DFT results

SnSTe (space group Pm, No. 6), Pm order with 43% unlike pairs | LDA (remark: doubtful: it includes the strain energy of another functional's geometry) | energy relative to the Aem2 ordering -39.16 meV/atom